Benchmark for Be3P2 (I41/acd)

### Density
| source | value | notes |
|---|---|---|
| HSEsol | 2.28 g/cm³ | calculated |
| r2SCAN | 2.24 g/cm³ | calculated |
| r2SCAN+rVV10 | 2.25 g/cm³ | calculated |
| experiment | 2.23 g/cm³ | tetragonal |